At the r2SCAN level, ScHf5P6 in C2/m shows an electronic density of states at the Fermi level N(EF) of 0.37 per eV per atom.
According to r2SCAN, Mg5Pt3 in C2/m has an electronic density of states at the Fermi level N(EF) of 0.31 per eV per atom.